compound; case; method; remark; reverse barrier referenced to the products adsorbed separately [eV]; ETS(covered) − ETS(clean), both relative to the gas phase [eV]
the reaction HCOOH* + O* → HCOO* + OH* on Ru(0001) precovered with 9.8 O per nm²; 1.02 nm² cell; RPBE//rev-vdW-DF2; the saddle is mainly another motion than the bond's breaking; 0.81; 1.02